the MoTiHf2N2 (010) surface in #38 (film thickness 11.2 Å) was studied in r²SCAN, where its vacuum work function equals 3.78 eV.
Within r²SCAN, neutral V_B in PdPt3LaB in #162 (calculated in a cell of 36 atoms) is found to have a DOS near EF (about ±0.4 eV) of 0.352 states/eV per atom.
Within r²SCAN, the AlCa2Sr (110) surface in #99 (film thickness 10.9 Å) is found to have a vacuum work function of 2.74 eV.
Within HSE, the CdCu2SiSSe3 (010) surface in #8 (film thickness 8.0 Å) is found to have an average nearest-neighbor distance of 2.286 Å, a distance between the top and bottom atomic planes of the slab of 8.173 Å and a shortest interatomic contact of 2.166 Å.
Within r²SCAN, Co substituting for Cu (site 3 of 6) in AgCu2 in Cm (1 in 24) is found to have a substitution energy of 0.62 eV.
Na3Ba3PBi2 in P31m was studied in r²SCAN, where its a-axis lattice constant equals 8.460 Å and its lattice parameter c equals 5.022 Å.
Within LDA, Sb_Mg in wurtzite-derived Mg2PN3 (1 in every 16 substituted) is found to have a net spin magnetisation per cell of 0.998 Bohr magnetons and a largest atomic spin magnetic moment of 0.240 Bohr magnetons.
Neutral Sc_Al in AlGaZnSc in #47 (calculated in a cell of 32 atoms) was studied in r²SCAN, where its average outward movement of the atoms coordinating the defect site equals 0.054 Å and its greatest distance moved by any host atom equals 0.112 Å.
A neutral Sn-on-Mn antisite in Mn2Pt9Sn in P4/mmm (24-atom cell) was studied in r²SCAN, where its average outward movement of the atoms coordinating the defect site equals 0.029 Å and its greatest distance moved by any host atom equals 0.048 Å.
Zn2Ir4ZrHf in #123 was studied in r²SCAN (remark: doubtful), where its DOS near EF (about ±0.4 eV) equals 0.166 states/eV per atom.
A neutral Sn vacancy in La5Sn3Br in P63/mcm (36-atom cell) was studied in optPBE-vdW, where its DOS near EF (about ±0.4 eV) equals 0.932 states/eV per atom.
Te substituting for V in wolframite-type InVO4 in P2/c (1 in 4) was studied in HSE (remark: doubtful), where its computed largest gap near EF equals 2.104 eV.
Within PET-OMat-S (machine-learned potential), Pd_Au in CuAu2Ti in #123 (1 in every 16 substituted) is found to have a substitution energy of -0.24 eV.
Neutral Ti_i in Ti2ZrScP2 in #107 (pure-element reservoirs, 30-atom supercell) was studied in GGA-PBEsol, where its E_form equals 5.33 eV.
AlIr7 in #225 was studied in PBEsol+SOC, where its DOS near EF (about ±0.4 eV) equals 0.829 states/eV per atom.
Within vdW-DF2, the RuV7 (100) surface in #139 (film thickness 10.5 Å) is found to have a vacuum work function of 4.89 eV.
Within MS1, the Al4PtGe (101) surface in #123 (film thickness 3.4 Å) is found to have a vacuum work function of 4.08 eV.
Within HSE, the (001) surface of BaNiGa2 in Cmcm (10.6 Å film) is found to have a computed band-gap energy of 0.00 eV.
Cl_Se in CsPSSe2 in #71 (1 in every 16 substituted) was studied in r²SCAN, where its a-axis lattice constant equals 7.415 Å, its lattice parameter b equals 9.333 Å, its lattice parameter c equals 9.748 Å, its mean shortest interatomic distance from the doping site equals 2.761 Å and its relative change in volume per atom equals -1.038 %.
Ni_Cu in CuPt7 in #225 (1 in every 4 substituted) was studied in LDA (remark: doubtful), where its net spin magnetisation per cell equals 1.846 Bohr magnetons.
Within optB88-vdW, the Mn2NbHf (110) surface in #225 (film thickness 4.3 Å) is found to have a vacuum work function of 3.65 eV.
P_Te in V3Te2 in #139 (1 in every 10 substituted) was studied in HSE06+D3(BJ) (remark: doubtful: it includes the strain energy of another functional's geometry), where its substitution energy equals -0.26 eV.
Experiment gives bulk SnBr2 (Pnma) a band gap of 3.4 eV. Within GGA-PBEsol, the (10-11) facet of stannous bromide (SnBr2) in #176 (film thickness 8.1 Å) is found to have a computed smallest direct gap of 2.578 eV.
Within GGA-PBEsol, Mo_Fe (next to 4 Fe and 4 Ge) in D03 Fe3Ge (1 in every 24 substituted) is found to have a DOS near EF (about ±0.4 eV) of 0.869 states/eV per atom, a spin polarisation in the vicinity of the Fermi level of -4.56 %, a net spin magnetisation per cell of 40.37 Bohr magnetons and a largest atomic spin magnetic moment of 2.572 Bohr magnetons.
Sn_Zr (next to 6 Te) in Zr3Se2Te4 in #164 (1 in every 12 substituted) was studied in rVV10, where its substitution energy equals 2.91 eV.
Zn4CdSeTe4 in #44 was studied in HSE, where its cell volume per atom equals 28.9 A^3/atom.
Within HSEsol, a nanosheet of SnP2O6F2 in #147 (2-layer stack) is found to have an electron affinity (EA) of 3.29 eV.
Ta_Ti (15-fold site) in Pt2Ti3Si3 in #63 (1 in every 18 substituted) was studied in r2SCAN-L, where its DOS near EF (about ±0.4 eV) equals 0.570 states/eV per atom.
Within DD-PBE0, neutral V_Se (site 3 of 4) in Zn3HgSe4 in #156 (calculated in a cell of 32 atoms) is found to have a computed largest gap near EF of 1.457 eV and a computed energy separation between the highest filled and lowest empty states of 1.457 eV.
the Ni2PdPt (11-20) surface in #160 (film thickness 8.0 Å) was studied in r²SCAN (remark: doubtful), where its DOS near EF (about ±0.2 eV) equals 0.792 states/eV per atom.
Cl substituting for P in V3P in Pm-3n (1 in 8) was studied in PET-MAD-S 1.6 (machine-learned potential), where its substitution energy equals 4.06 eV.
Within GGA-PBEsol, In2AuCu3Ir2Sc8 in #6 is found to have a cell volume per atom of 18.1 A^3/atom.